compound & space group & functional & lowest optical phonon at Γ (negative if imaginary) by r2SCAN [cm⁻¹] & highest phonon at Γ without the LO shift by r2SCAN [cm⁻¹] & lowest phonon among the waves that double the cell (negative if imaginary) by r2SCAN [cm⁻¹] & most imaginary phonon (negative, or 0 if there is none) by r2SCAN [cm⁻¹] & top of the phonon spectrum by r2SCAN [cm⁻¹] & mean phonon frequency by r2SCAN [cm⁻¹] \\
\hline
Cu$_{2}$MgSiS$_{4}$ & No. 31 & r2SCAN, harmonic & 62 & 516 & 57 & 0 & 550 & 246 \\